Ba3MgTe2S3 (P-62m) by r²SCAN+rVV10 -> computed band gap 0.15 eV
TaW2Si6 (No. 139) by DFT (r2SCAN) -> computed band gap 0.00 eV
CsGaP2 (No. 67) by DFT (r2SCAN) -> computed band gap 0.56 eV
AgScS2 (No. 164) by hybrid DFT (HSE06) -> computed band gap 1.86 eV